## vapor-phase ligand metathesis of Sc(C2H5)Br2 with Zn(C2H5)2 giving Sc(C2H5)2Br and Zn(C2H5)Br
ωB97M-V//ωB97X-D3(BJ) results
remark: not checked against measurements
ΔH_r(T = 298 K): 46.9 kJ mol⁻¹
ΔG of reaction at 100 °C and 1 bar: 48.7 kJ mol⁻¹
ΔG of reaction at 200 °C and 1 bar: 49.1 kJ mol⁻¹
ΔG of reaction at 300 °C and 1 bar: 49.5 kJ mol⁻¹
ΔG of reaction at 400 °C and 1 bar: 49.9 kJ mol⁻¹

## bimolecular gas-phase addition step H2S + RuO4 → RuO3(OH)(SH)
r²SCAN-D4//ωB97X-D3(BJ) results
remark: not checked against measurements; a species has a lower, rearranged form; a ground state's spin is unsure
ΔH_r(T = 298 K): 48.4 kJ mol⁻¹